Calculated properties

PET-OMat-S+D3(BJ) (machine-learned potential) run on ordered Ge0.25Si0.75O2 in No. 5, -2% biaxial strain in the (100) plane finished: strain-induced change in total energy = 1.612 meV atom⁻¹, mean biaxial stress (tension positive) = -0.962 GPa
DFT-PBE run on Ta7TiC8 in No. 47 finished: DOS near EF (about ±0.4 eV) = 0.312 states/eV per atom
DFT-PBE run on Ti6ZnSn in No. 187, -1% biaxial strain in the (11-20) plane finished: strain-induced change in total energy = 2.026 meV atom⁻¹, mean biaxial stress (tension positive) = -1.880 GPa
r²SCAN+D3(BJ) run on B2NP in No. 187 finished: hole effective mass mh* harmonically averaged over directions = 0.114 m_0